Computed values

formula  space group  system  functional  remark  result
ZrAsS (100)  Immm, orthorhombic  7.2 Å film  DFT-LDA  -  work function 4.49 eV
half-Heusler TmAuSn  -  -  PBEsol+SOC  -  density of states within about 0.2 eV of the Fermi level 3.209 states/eV per atom; largest spin moment on one atom 1.275 μB; largest orbital moment on one atom, in size 2.454 μB
TaAlSi  P3_212, trigonal  -  r2SCAN meta-GGA  -  lattice constant a 4.875 Å; lattice constant c 6.739 Å; density 8.475 g/cm³; mean distance to the nearest neighbour 2.645 Å; shortest distance between two atoms 2.642 Å
Mg5LaAg4  P4/mmm, tetragonal  -  r2SCAN meta-GGA  -  density of states within about 0.4 eV of the Fermi level 0.427 states/eV per atom
USiS (100)  P4/nmm, tetragonal  9.3 Å film  DFT (PBEsol)  -  net moment 0.60 μB per atom
TaRuRh2  Cmcm, orthorhombic  -  DFT (PBEsol)  -  volume 14.3 Å³ per atom
AcFI2  -  Br_I in a sheet, 1 in 18  r2SCAN meta-GGA  -  electron affinity 3.06 eV
Ti6W3CoNi2  Cmmm, orthorhombic  -  DFT-LDA  doubtful: it includes the strain energy of another functional's geometry  energy of formation -0.22 eV per atom
Na2SnI3Cl  Amm2  -  PET-OMat-S (machine-learned potential)  -  shear modulus (Hill average) 6.51 GPa; Young's modulus (Hill average) 16.33 GPa; highest zone-centre vibration of the computed cell 153.7 cm⁻¹; energy of mixing from Na2SnI4 and Na2SnCl4 in the Cmmm structure 11.21 meV/atom; Poisson's ratio (Hill average) 0.253; longitudinal speed of sound in a polycrystal 2.314 km/s
Sn2Te3  R-3m, rhombohedral  sheet, 3 layers  rVV10  doubtful  cleavage energy 0.51 J/m²
Zr2MnIr2CuAl2  P-4m2  -  r2SCAN meta-GGA  -  density of states within about 0.4 eV of the Fermi level 0.444 states/eV per atom
ordered RuGe0.125Si0.875  P4/mmm, tetragonal  V_Si^{0} (site 5 of 5), 32-atom cell  DFT (PBEsol)  -  density of states within about 0.4 eV of the Fermi level 0.301 states/eV per atom
RhCu5  P4/mmm, tetragonal  -  HISS  -  density of states within about 0.2 eV of the Fermi level 0.322 states/eV per atom
Hf2Ta3Nb2C7  I4mm, tetragonal  B_C (site 6 of 7), 14.3% B  DFT (PBEsol)  -  density of states within about 0.4 eV of the Fermi level 0.315 states/eV per atom
SrAgVTe3 (100)  P2_1/m, monoclinic  7.6 Å film  r2SCAN+rVV10  doubtful: it includes the strain energy of another functional's geometry  surface energy 0.61 J/m²
NaTlO2  P6_3/mmc, hexagonal  V_Na^{0}, 32-atom cell  r2SCAN meta-GGA  -  mean outward shift of the defect site's first shell of neighbours 0.114 Å; largest shift of a host atom 0.114 Å
HfZr2TiSe8  P3m1, trigonal  Sc_Zr (site 1 of 2), 1 in 8  SOGGA  doubtful: it includes the strain energy of another functional's geometry  substitution energy 0.00 eV
Y4CuZn2Ga  R-3m, rhombohedral  Hg_Zn, 1 in 8  HSE12  -  density of states within about 0.4 eV of the Fermi level 0.552 states/eV per atom
Cu7Zn2  P-62m, hexagonal  -  DFT (PBEsol)  -  volume 11.8 Å³ per atom
Hf3BSe3  P2_1/m, monoclinic  B_Se^{0} (5-fold site), 28-atom cell, from the pure elements  DFT-LDA  doubtful: it includes the strain energy of another functional's geometry  defect formation energy 4.80 eV
ScRu4Sn6  I-42m, tetragonal  -  r2SCAN+D3(BJ)  -  energy of formation -0.28 eV per atom
Sc5Se8  C2/m, monoclinic  -  TASK  -  density of states within about 0.4 eV of the Fermi level 0.350 states/eV per atom
Sr2Au3Al6  P31m, trigonal  La_Sr, 1 in 6  AM05  doubtful: it includes the strain energy of another functional's geometry  substitution energy -0.64 eV
Ti4MoBi  C2/m, monoclinic  -  MACE-MPA-0 (machine-learned potential)  -  volume 17.7 Å³ per atom
LuScInF7  Immm, orthorhombic  -  B3LYP  -  computed band gap 5.50 eV
Ti3Se  P1, triclinic  S_Se, 1 in 8  r2SCAN meta-GGA  -  lattice constant a 5.004 Å; lattice constant b 7.600 Å; lattice constant c 7.596 Å; mean distance from the doped site to its 9 nearest neighbours 2.560 Å; change in volume per atom -0.943 %
Y5CuTe4  I4/m, tetragonal  -  r2SCAN meta-GGA  -  lattice constant a 9.648 Å; lattice constant c 6.114 Å
VCu3O6 (100)  Cmc2_1, orthorhombic  7.9 Å film  HSE06 hybrid DFT  -  surface energy 0.61 J/m²
LaInAl  Pnma, orthorhombic  -  HSE06 hybrid DFT  -  bulk modulus 62 GPa
Ba2PbF6 (001)  Immm, orthorhombic  12.8 Å film  vdW-DF  -  ionization potential 5.26 eV
Co2Ga2Ge  P-3m1, trigonal  Si_Ga, 1 in 12  HSE06 hybrid DFT  -  density of states within about 0.4 eV of the Fermi level 0.405 states/eV per atom
Mg7In2Ga2  C2/m, monoclinic  -  DFT (PBEsol)  -  volume 21.6 Å³ per atom